{"formula": "a-SiO₂ (4.1 OH/nm²)", "case": "reaction O-H* + Ru(tmm)(CO)3 → O-Ru(CO)3(tmm·H)* (Ru(tmm)(CO)3 = tricarbonyl(trimethylenemethane)ruthenium) at a full inhibitor layer of pivalic acid (bound by tBuCOOH + OH* → C5H9O2* + H2O; 2.8 per nm²), lateral cell area 1.45 nm², under 10 Pa of gas", "xc": "transition-state theory on rev-vdW-DF2//r2SCAN+rVV10", "remark": "not checked against measurements; one patch of a glass that a learned potential made; the slab has a lower form; with estimated vibrations", "log10 of the rate constant of the reaction from the adsorbed state in s⁻¹ (250 °C)": -9.6}